DFT results

CdMg₂Se₅Zn₂ in Imm2, #44
functional: HISS
calculated E_gap: 2.80 eV

Br₆LaRbTl₂ in R3, #146
functional: SevenNet-l3i5 (machine-learned potential)
heat of formation: -1.62 eV per atom

As₂Fe₄Sc (001) in P4₂/mnm, #136, 9.3 Å thin film
functional: HISS
DOS within ~0.2 eV of E_F: 0.123 states/eV per atom
spin polarization ratio near the Fermi energy: -72.94 %
maximum site-projected spin moment: 3.012 μB

Mn6N in C2/m, neutral N vacancy, 28-atom cell
functional: DFT (r2SCAN)
mean radial displacement of the defect's first coordination shell (positive outward): -0.088 Å
largest displacement of a host atom: 0.109 Å

Au₄Zn (101̄1) in R3̄m, #166, 10.0 Å thin film
functional: DFT (PBEsol)
specific surface energy: 1.06 J/m^2

Ir₃Ti₄ in R3̄, #148
functional: DFT (r2SCAN)
heat of formation: -0.85 eV per atom

F₂HNa (001) in Pnnm, #58, 5.2 Å thin film
functional: GW (G0W0 from r2SCAN)
remark: doubtful
calculated minimum direct band gap: 11.64 eV

CoGeLi₂S₄ in Pc, #7
functional: DFT (PBEsol)
maximum site-projected spin moment: 2.117 μB

CuRh₈ (110) in I4/mmm, #139, 11.3 Å thin film
functional: mBEEF
remark: doubtful: it includes the strain energy of another functional's geometry
specific surface energy: 2.33 J/m^2

NiPtSi₈Ti₆ in Pm, #6, neutral antisite Pt on the Si sublattice (site 4 of 8), 32-atom simulation cell
functional: DFT (PBEsol)
DOS within ~0.4 eV of E_F: 0.618 states/eV per atom

Cd4Hg3Te7 in C2, Al substituting for Cd (site 3 of 4), 1 in 8
functional: SevenNet-0 (machine-learned potential)
substitution energy E_sub: 0.09 eV

PSe₃Sr in P2₁/c, #14
functional: vdW-DF3-opt1
remark: doubtful: it includes the strain energy of another functional's geometry
heat of formation: -1.00 eV per atom

Al₂InNP₂ (100) in Imm2, #44, 3.8 Å thin film
functional: hybrid DFT (HSE06)
average nearest-neighbor distance: 2.010 Å
slab thickness between the outermost nuclei: 2.809 Å
minimum distance between any two atoms: 1.794 Å

stannite CuInS₄Zn₂ (100) in I4̄2m, #121, 10.8 Å thin film
functional: DFT (r2SCAN)
calculated E_gap: 1.68 eV

Ga7AlTe3Se5 in P3m1
functional: DFT (LDA)
calculated width of the largest electronic gap close to E_F: 0.400 eV
calculated energy separation between the highest filled and lowest empty states: 0.400 eV

Mg3Zn5O8 in R3m
functional: hybrid DFT (HSE06)
calculated width of the largest electronic gap close to E_F: 2.850 eV
calculated energy separation between the highest filled and lowest empty states: 2.850 eV

CrMg₂N₄Sr (110) in Pmn2₁, #31, 8.8 Å thin film
functional: r2SCAN+rVV10
conduction band minimum below the vacuum level: 1.02 eV

NbPV in P31m, #157, W atom occupying a vanadium lattice site, on 1 of 9 sublattice sites
functional: DFT (r2SCAN)
lattice constant a: 6.599 Å
unit-cell edge length c: 3.343 Å
mean distance between the dopant and its 12 nearest neighbours: 2.741 Å
atomic volume change ΔΩ/Ω_0: 0.815 %

Ag₂STe₂ in C2/m, #12
functional: PET-OMat-S (machine-learned potential)
heat of formation: -0.01 eV per atom

C₂Hf₃S₂Sc in P3m1, #156
functional: HSEsol
DOS within ~0.2 eV of E_F: 0.281 states/eV per atom

GaInLi₂S₄ in I4̄, #82, Sn atom occupying an In lattice site, on 1 of 4 sublattice sites
functional: r2SCAN+D3(BJ)-ATM
substitution energy E_sub: 1.78 eV

CdO₄U in Cmmm, #65
functional: DFT (r2SCAN)
calculated width of the largest electronic gap close to E_F: 2.196 eV
calculated energy separation between the highest filled and lowest empty states: 2.196 eV

Nb₂Pt₂S₃SeTe₄, 2D sheet
functional: DFT (LDA)
remark: doubtful
workfunction: 4.72 eV

Al3N2P in Cm, neutral N vacancy (site 4 of 4), 36-atom cell, from the pure elements
functional: DFT (r2SCAN)
ΔE_f: 4.42 eV

delafossite CuGaO₂, Mo atom occupying a Ga lattice site, 25% Mo doping
functional: GAM
cell spin magnetic moment: 3 μB
maximum site-projected spin moment: 2.570 μB

AlHfRu₄Ti₂ in Pmmm, #47
functional: DFT (LDA)
DOS within ~0.4 eV of E_F: 0.401 states/eV per atom

CN₄Nb₂Ti₃ in I4mm, #107, neutral antisite Ti on the Nb sublattice (next to 1 C and 5 N), 50-atom simulation cell
functional: DFT (r2SCAN)
mean radial displacement of the defect's first coordination shell (positive outward): -0.049 Å
largest displacement of a host atom: 0.061 Å

AuCo₄Zr in F4̄3m, #216, Ir atom occupying a Co lattice site, on 1 of 16 sublattice sites
functional: r2SCAN+rVV10
remark: doubtful
cell spin magnetic moment: 22.92 μB

CuScY in I4mm, #107, neutral antisite Y on the Cu sublattice, 27-atom host supercell, chemical potentials taken from the elemental phases
functional: DFT (r2SCAN)
ΔE_f: 1.66 eV

LaNaSe₂ (112̄0) in R3̄m, #166, 13.0 Å thin film
functional: hybrid DFT (HSE06)
average nearest-neighbor distance: 2.926 Å
slab thickness between the outermost nuclei: 10.91 Å
minimum distance between any two atoms: 2.869 Å

GaAl5As4Sb2 in P2, Se substituting for As (site 3 of 3), 25% Se
functional: TM
calculated width of the largest electronic gap close to E_F: 0.794 eV
calculated energy separation between the highest filled and lowest empty states: 0.000 eV

wurtzite TeZn, Ni atom occupying a Zn lattice site, on 1 of 18 sublattice sites
functional: DFT (PBEsol)
remark: doubtful: the moment doesn't fit the electron count, so bands are partly filled on this k-mesh
cell spin magnetic moment: 1.5 μB
maximum site-projected spin moment: 0.805 μB